Cu-site Pd in amorphous Cu50Zr50, mean value over the sites sampled
functional: RPBE on r²SCAN geometries
remark: not checked against measurements; a learned potential made the glass; sites were chosen for an easy hop of the host's atom
binding energy to a neighbouring Cu vacancy (positive if they attract): 0.12 eV